TiTaFe2Ir2Al2 in P-4m2 was studied in r²SCAN, where its abs(m_spin) on Fe (SOC) equals 1.47 Bohr magnetons. tetragonal Y2Sc2CSb2 in I4/mmm, no. 139 was studied in r²SCAN, where its abs(m_spin) on Sc (SOC) equals 0.17 Bohr magnetons and its net μ_spin (SOC) equals 1.45 μB per formula unit. Rb2Hg3ZnF12 in R-3m was studied in r²SCAN, where its abs(m_spin) on Hg (SOC) equals 0.15 Bohr magnetons. Co2Pt in Cm was studied in r²SCAN, where its abs(m_spin) on Co (SOC) equals 2.07 Bohr magnetons, its abs(m_spin) on Pt (SOC) equals 0.38 Bohr magnetons and its net μ_spin (SOC) equals 4.23 μB per formula unit. Ce4Co2Sn5 in C2/m was studied in r²SCAN, where its abs(m_spin) on Ce (SOC) equals 0.98 Bohr magnetons and its abs(m_spin) on Co (SOC) equals 1.43 Bohr magnetons. monoclinic CsLiPuBr5 in C2/c, no. 15 was studied in r²SCAN+U, where its abs(m_spin) on Pu (SOC) equals 4.66 Bohr magnetons and its net μ_spin (SOC) equals 4.86 μB per formula unit. Ti8VSb2 in Immm was studied in r²SCAN, where its abs(m_spin) on V (SOC) equals 0.51 Bohr magnetons. CoIrZn6 in Pmm2 was studied in r²SCAN, where its abs(m_spin) on Co (SOC) equals 1.38 Bohr magnetons. Within r²SCAN, Co2Pt3Zn in P4/mmm is found to have an abs(m_spin) on Co (SOC) of 2.23 Bohr magnetons and a net μ_spin (SOC) of 4.99 μB per formula unit. hexagonal CsVAt3 in P6_3/mmc, no. 194 was studied in r²SCAN+rVV10, where its abs(m_spin) on V (SOC) equals 2.69 Bohr magnetons. rhombohedral Li8USe6 in R-3, no. 148 was studied in r²SCAN, where its abs(m_spin) on U (SOC) equals 1.87 Bohr magnetons. orthorhombic CeTh3N4 in Cmmm, no. 65 was studied in r²SCAN, where its abs(m_spin) on Ce (SOC) equals 0.64 Bohr magnetons.